Computed values

1. gamma-Y<sub>2</sub>Si<sub>2</sub>O<sub>7</sub> in P2<sub>1</sub>/c, point defect V<sub>Y</sub>: r²SCAN with HSE06 band edges E<sub>ZPL</sub> (electron capture, initial charge -2) 3.89 eV, Franck–Condon relaxation energy on electron trapping by the -2 charge state 1.45 eV, mean phonon energy ħω for electron capture at q = -2 74 meV, lower bound on the Huang–Rhys factor S for electron capture in charge state -2 19.6, classical ΔE<sub>b</sub> for nonradiative electron capture at charge -2 1.03 eV, PL band maximum ħω_max for radiative capture of a CBM electron in charge state -2 2.44 eV
2. GaMg<sub>2</sub>AgS<sub>4</sub> in I-42m, point defect V<sub>Mg</sub>[0], Mg-rich: DFT (r2SCAN) formation enthalpy 5.9 eV
3. NiZn<sub>2</sub>O<sub>4</sub> in Imma: r²SCAN+U atomic volume 10 Å3/atom
4. Pb<sub>0.629</sub>Cd<sub>0.371</sub>Se in Fm-3m, random solid solution: r²SCAN+rVV10 energy of mixing 16.6 meV/atom, interaction parameter Ω 0.142 eV per shared site, crystal density 7.85 g/cm3, relative volume of mixing ΔV<sub>mix</sub>/V<sub>Vegard</sub> 0.3 %